harmonic transition-state theory on rev-vdW-DF2 run on the reaction TaBr5* → TaBr4* + Br* on Si-terminated TaSi2(10-12) precovered with 6.5 CH3 per nm², 1.53 nm² cell (remark: this method missed its lab check on clean surfaces' barriers; the saddle has no imaginary mode on a rigid slab; the surface itself rearranges; the layer rearranges into a higher form than its reference, and a lower one may exist; getting through the layer probably has a higher barrier; may be too fast, as any rise to the separated fragments isn't counted) finished: log10 of the reactive uptake coefficient at 300 °C, excluding site blocking by the layer = -4.6